Calculations on cubic V3Sb (100) deposited on hexagonal CdS (11-20) with r2SCAN+rVV10 yield a shortest nearest-neighbour distance across the interface of 2.27 angstrom and an interfacial dipole energy of -1.33 eV.